r2SCAN molecular dynamics gives the recoil ejection of HfBr from the surface of bromine-modified monoclinic HfO2(-111) (formerly bare, O substituted by 2 Br, 0.8 per nm²) (HfBr incl. shared ligands, outward surface-normal kick, 6 Hf-O, 1 Br-Hf surface bonds, Hf 2.67 Å below the top atom, 1.31 nm² cell, 0 K) (remark: not checked against measurements; it probably comes clear as an ion, and the cost of making it neutral is counted) an outward translational energy of desorbed HfBrO2 (estimated, 20.61 eV recoil) of 0.87 eV.